Computed values

compound; symmetry; system; method; remark; result
amorphous In-Ga-Zn oxide (In:Ga:Zn = 2:1:3); -; In atom (bonded to 6 O at 2.05 to 2.38 Å), defect-free, quenched sample 1; HSE06 on r2SCAN geometries; "such values missed their lab check, which had only other elements; a learned potential made the glass; the sign means little, as η is near 1"; quadrupole coupling C_Q of ¹¹⁵In -323 MHz
a-SiO2-coated a-InGaZnO4; -; "O atom (bonded to 1 H at 0.99 Å, 1 Ga at 1.89 Å, 1 In at 2.15 Å and 1 Zn at 2.27 Å; bonded to the added H; 1.4 Å into the amorphous InGaZnO4 from the interface) at an O vacancy with added 2 H (charge +2; 1.0 Å into the amorphous SiO2 from the interface) in a stack"; PBEsol ΔSCF on HSE06 geometries; "atoms' shifts narrowly missed their lab check; one small model of the interface; includes a wider rearrangement of the stack"; "core-level O 1s binding-energy shift (relative to the mean line inside the amorphous InGaZnO4 without the defect) 1.63 eV; initial-state part of the O 1s shift (relative to the mean line inside the amorphous InGaZnO4 without the defect) 0.77 eV; final-state (screening) part of the O 1s shift (relative to the mean line inside the amorphous InGaZnO4 without the defect) 0.86 eV"
HfO2(001) (monoclinic, clean surface); -; ordered monolayer of the carboxylic acid C12H24O2 (R-COOH → RCOO* + H*, R = undecyl, H* on a surface anion), packing density 3.79 molecules/nm², 1 per supercell; r2SCAN+rVV10 on rev-vdW-DF2 geometries; "this kind of calculation missed its lab check; such changes were mostly too negative; includes a rearrangement of the surface"; change in work function on coating (the step in the vacuum level, with no band bending) -1.78 eV
wurtzite AlN; P63mc; C on N's site, charge +1, spin 1, about C1 symmetry, nucleus: N with 4 Al at 1.87 to 1.91 Å, 3.09 Å from the atom with the most spin, mean of 3 alike; PBEsol on HSE06 geometries; -; "isotropic ¹⁴N hyperfine coupling a 1.40 MHz; axial ¹⁴N hyperfine coupling b (A∥ = a + 2b) 2.00 MHz; quadrupole coupling eQVzz/h of ¹⁴N 0.46 MHz; net spin on the atom (in its Voronoi cell) 0.074 electrons"
Si(100)-(2×1), with one OH and one H on each dimer, and every OH on the same side of the row; -; "band of the symmetric Si-C stretch of CH3 bonded to Si (mixed with the symmetric Si-O stretch of O bonded to two Si; rock of CH3 bonded to Si; one mode per cell) at the reacting site after the step O-H* + SiMe3(NMe2) → O-SiMe3* + HNMe2, 1.2 nm² cell"; PBEsol; "not checked against measurements; the product may have lower forms"; infrared intensity (per cell, field normal to the surface) 0.6 km/mol
gas-phase dissociation GaMe2(OSiMe3)⁺ → GaMe2 + OSiMe3⁺ (rearranged); -; -; ωB97M-V//ωB97X-D3(BJ); not checked against measurements; dissociation energy at 0 K 2.09 eV
adsorbate-free Co (0001) facet; -; "O atom (in Cl2MoO; bonded to Mo, and to 2 Co of the surface) of reacted MoOCl4 (split into Cl2MoO (on Co) and 2 × Cl (on Co)), coverage = 1.19/nm2"; r2SCAN+rVV10; other products may be lower; "bond length O-Mo 1.81 Å; shortest bond length O-Co (to the surface) 2.03 Å; longest bond length O-Co (to the surface) 2.05 Å; height above the adsorbate-free surface's top heavy atom 1.7 Å"
Rh(111) with subsurface interstitial N; -; nitrogen overlayer of 10.6 atoms/nm² (6 per cell), most loosely bound atom at its most stable interstitial site 2.15–4.3 Å deep, others left adsorbed; rev-vdW-DF2; -; "vibrational frequency of N in the fixed host (lowest of three modes) 438 cm⁻¹; vibrational frequency of N in the fixed host (middle of three modes) 476 cm⁻¹; vibrational frequency of N in the fixed host (highest of three modes) 499 cm⁻¹"
Ti at the Σ11 (113)[1-10] symmetric tilt grain boundary in fcc Cu; -; number of solute atoms per unit GB area = 1.18 nm⁻²; RPBE; the same calculation in r2SCAN missed its lab check; segregation energy from its most stable site in bulk Cu (negative if bound) (most stable site) -0.14 eV
cubic BAs; F-43m; Cr substitutional on B (Cr_B); r²SCAN; -; "Bader charge of the Cr atom (defect charge +1) 0.90 e; Bader charge of the Cr atom (defect charge 0) 0.86 e; Bader charge of the Cr atom (defect charge -2) 0.71 e"
Pca2₁ Hf0.5Zr0.5O2 with 3.12% Gd on cation sites and 1.56% F on anion sites; -; cell relaxed to zero stress, single Zr16Hf15GdO63F SQS, all units switched together via the tetragonal structure; r2SCAN+rVV10; -; "mean travel of the anions relative to the cations 0.571 Å; effective charge of an anion over its travel -1.92 e"
gas-phase ligand exchange between MoO2F2 and BH3 to form MoH(O)2F and BH2F; -; -; ωB97X-D3(BJ); -; "Mo-H distance (new bond in the first product) 1.70 Å; Mo-H Mayer bond order (new bond in the first product) 0.93; Hirshfeld charge on the Mo in the first product 0.97 e; B-F distance (new bond in the second product) 1.32 Å; B-F Mayer bond order (new bond in the second product) 1.21; Hirshfeld charge on the B in the second product 0.26 e"
NH3 adsorbed on Mo(110) precovered with 7.1 NH per nm²; -; 1.12 nm² cell; RPBE//rev-vdW-DF2; "the same calculation in rev-vdW-DF2 missed its lab check on clean surfaces; the layer rearranges into a lower form than its reference; the search may have missed a lower arrangement of the layer"; "adsorption energy (negative if bound) -0.20 eV; change in adsorption energy from the clean surface (positive if weaker) 0.47 eV"
HfSiO4; I41/amd; P on Si's site, net spin 1 μB at charge -4 and 0 μB at charge -5; HISS; "it has rearranged away from the named sites; one charge is never the lowest (negative U); an unsure charge correction; such values missed their lab check"; "relaxation energy (charge -4, from the geometry of charge -5) 2.08 eV; relaxation energy (charge -5, from the geometry of charge -4) 2.03 eV"
amorphous In-Ga-Zn oxide (In:Ga:Zn = 1:1:4); -; "O atom (bonded to 1 In and 3 Zn; 3.50 Å from the defect) at an O vacancy (charge 0; the missing O was bonded to 4 Zn; nearest metals Zn at 1.7 Å, Zn at 1.8 Å, Zn at 2.0 Å, Zn at 2.1 Å and Zn at 2.8 Å)"; r²SCAN; "such values missed their lab check; a learned potential made the glass"; "quadrupole coupling C_Q of ¹⁷O -3.29 MHz; field-gradient asymmetry η 0.72"
cubic SrTiO3; Pm-3m; interstitial Mo, with the pure elements as reservoirs; rev-vdW-DF2 with HSE06 band edges; "a lower state may be missing; an unsure finite-size correction; not checked against measurements"; "formation energy with Fermi level in mid gap 1.58 eV; most stable charge with Fermi level in mid gap 6 e"
Pd adatom on bare TiN(111), Ti-terminated; -; unreacted with the surface; RPBE; "the same calculation in r2SCAN+rVV10 missed its lab check; the program warned about an electronic state; the slab's magnetism may be an artefact"; binding energy against the free atom (positive if bound) 3.99 eV
O vacancy near the interface of nitrided SiO2 on Si(001); -; 1.1 Å into the Si from interface 1, total charge 0, reaction: Si-Si + H2 → Si-H + H-Si; RPBE; "one path at one site in one model; not checked against measurements"; "energy of the initial state relative to the neutral site alone and H2 in the gas 0.91 eV; energy of the transition state relative to the neutral site alone and H2 in the gas 2.71 eV; energy of the final state relative to the neutral site alone and H2 in the gas 1.27 eV"
ZrCl4 at the θ-TaN(0001) surface, fully NH-terminated on the next N sites; -; molecularly adsorbed at 1.12 per nm²; r2SCAN+rVV10; "not checked against measurements; an idealized termination"; adsorption energy (negative if bound) -1.55 eV
amorphous Ta2O5 with 4.7 OH per nm²; -; "reaction O-H* + Ru(tmm)(CO)3 → O-Ru(CO)3(tmm·H)* (Ru(tmm)(CO)3 = tricarbonyl(trimethylenemethane)ruthenium) at a full inhibitor layer of butanethiol (bound by BuSH + OH* → C4H9S* + H2O; 3.1 per nm²), 1.27 nm² cell"; r2SCAN+rVV10; "one patch of a glass that a learned potential made; the slab has a lower form"; "reacting H-C distance at the transition state 1.24 Å; reacting Ru-O distance at the transition state 3.03 Å; reacting O-H distance at the transition state 1.52 Å; reacting Ru-C distance at the transition state 2.47 Å"
reaction Ir(MeCp)(cod)* → Ir(cyclo[C(CH2)CHCHCHCH])(cod)* + H* on Ir(111) precovered with 0.6 (MeCp) per nm²; -; 1.61 nm² cell, cod: 1,5-cyclooctadiene; optB88-vdW//rev-vdW-DF2; "the same calculation in rev-vdW-DF2 missed its lab check on clean surfaces' barriers; any barrier to entering the layer is left out"; energy of the transition state relative to the gas-phase reactant -0.45 eV
Pca21 ZrO2(001) capacitor with SrO-terminated SrVO3(001) electrodes under short-circuit boundary conditions; -; 8 cation planes thick, cubic perovskite SrVO3 strained to fit the film, abrupt single-domain model, polarization counted from cubic fluorite; spin-polarized r2SCAN+rVV10 on geometries relaxed without spin; "the same calculation in r2SCAN+rVV10 missed its lab check; the electrode is strained by up to 6.3%; sensitive to spin; includes any change in the interface's bonding"; change in the electron barrier on polarization switching (pointing away from the electrode minus toward it) -0.28 eV
fluorinated wurtzite ZnO(10-10) with 11.9 F/nm²; -; reaction Zn* + 2 F* + Ga(NMe2)3(g) → Zn vacancy + ZnF(NMe2)(g) + GaF(NMe2)2(g) at a top Zn atom (originally bonded to 4 F and 1 O), cell area 1.34 nm²; rev-vdW-DF2//r2SCAN+rVV10; "r2SCAN+rVV10 missed its lab check on which materials etch; the surface is metastable, as it has a lower form"; overall reaction energy per atom removed 2.04 eV
Cu2CaSi2; I4/mmm; -; LAK; not checked against measurements; "product ρλ of resistivity and mean free path (constant mean free path, along a) 14.1 ×10⁻¹⁶ Ω m²; product ρλ of resistivity and mean free path (constant mean free path, along c) 10.1 ×10⁻¹⁶ Ω m²; product ρλ of resistivity and mean free path (constant mean free path, averaged over directions) 12.4 ×10⁻¹⁶ Ω m²"